First-principles data

Within DFT (PBEsol), Ga4AlN5 (space group R3m) (+3.38% shear strain between [1-100] and [0001]) is found to have an electron effective mass of 0.19 electron masses.
Within DFT (PBEsol), cubic cobalt phosphide Co2P (space group Fm-3m, cubic) (+1.5% biaxial strain parallel to (001)) is found to have a density of states within about 0.2 eV of the Fermi level of 0.542 states/eV per atom, a mean Fermi velocity of 4.728 10⁵ m/s, an energy relative to the unstrained cell of 7.882 meV/atom and a mean in-plane stress, positive in tension of 7.423 GPa.
Within DFT (PBE), orthorhombic lead zirconium hafnium oxide Pb2ZrHfO6 (space group Pmm2, orthorhombic) (uniaxial strain ε = -1.6% along [001]) (remark: doubtful) is found to have a hole mass (harmonic mean over directions) of 0.611 m_e.
Within DFT (r2SCAN), tetragonal Ti3Ta2Co4Cu intermetallic (space group P4mm, tetragonal) (with the lattice vectors of Ti3Ta2Ru4Cu) is found to have a magnetic moment of 0.46 μB per atom.
monoclinic Ga3P2As (space group Cc, monoclinic) was studied in DFT (r2SCAN) (remark: doubtful: it includes the strain energy of another functional's geometry), where its energy relative to the Cm order equals -2.060 meV/atom.
Within DFT (PBEsol), trigonal zirconium niobium molybdenum nitride ZrNb2MoN4 (space group P-3m1, trigonal) (+2% (11-20) biaxial strain, out-of-plane dimension fixed) is found to have a calculated band gap of 0.00 eV.
Within DFT (PBE), monoclinic iron cobalt boride Fe3CoB4 (space group Pm, monoclinic) is found to have a magnetic moment of 0.43 μB per atom.
A 2D form of Ta2Nb2SSe7 was studied in DFT-LDA, where its density of states within about 0.2 eV of the Fermi level equals 0.591 states/eV per atom.
rhombohedral InAlAsSb (space group R3m, rhombohedral) (with the lattice vectors of InAlPSb) was studied in DFT (PBE) (remark: doubtful), where its density of states within about 0.2 eV of the Fermi level equals 0.044 states/eV per atom.
Within DFT (PBEsol), monoclinic YScSi2O7 (space group C2, monoclinic) (+1.2% biaxial strain parallel to (001)) is found to have a volume of 12.2 Å³ per atom.
α-Al2O3 (space group R-3c) (at 5 GPa) was studied in DFT (PBEsol), where its lattice constant a equals 4.745 Å, its lattice constant c equals 12.92 Å, its density equals 4.032 g/cm³, its mean distance to the nearest neighbour equals 1.849 Å, its shortest distance from O to its first shell of neighbours equals 1.849 Å and its longest distance from O to its first shell of neighbours equals 1.961 Å. In the lab, Al2O3 (R-3c) at ambient pressure shows a = 4.759, c = 12.91 Å. In the lab, Al2O3 (hexagonal, R-3c) at ambient pressure shows a density of 3970 kg/m³.
orthorhombic TiSi2O6 (space group C222, orthorhombic) (-2.4% [010] uniaxial strain, lateral dimensions fixed) was studied in PET-OMat-S (machine-learned potential), where its energy relative to the unstrained cell equals 4.011 meV/atom and its uniaxial stress, positive in tension equals -3.294 GPa.